First-principles data

| Compound | Space group | Case | Functional | Remark | μ(Ga) at the nearest site to the fault plane [Bohr magnetons] |
|---|---|---|---|---|---|
| Ti | P63/mmc | Ga on Ti's site at the I2 stacking fault on (0001) | r²SCAN | this method probably overstates the magnetism | 0.00 |